Zn solutes at the symmetric Σ11 (113)[1-10] tilt boundary in fcc Cu, on Cu sites, solute coverage 1.18 atoms/nm²
functional: LAK + Landauer transport
remark: the same calculation in r2SCAN missed its lab check on pure metals' clean boundaries; may not be converged
excess specific resistance relative to the clean boundary: 0.0013 fΩ m²
RA: 0.0683 fΩ m²
mean probability of electron backscattering at the interface: 7.18 %
G/A (Landauer): 1.051 ×10¹⁵ S/m²

N-doped Σ7 (0001) twist grain boundary of hcp Ru, interstitial, 2.26 solute atoms/nm²
functional: LAK + Landauer transport
remark: the same calculation in r2SCAN missed its lab check on pure metals' clean boundaries; the solute changed the boundary's structure; may not be converged
excess specific resistance relative to the clean boundary: -0.047 fΩ m²
RA: 0.586 fΩ m²
mean probability of electron backscattering at the interface: 49.8 %
G/A (Landauer): 0.8501 ×10¹⁵ S/m²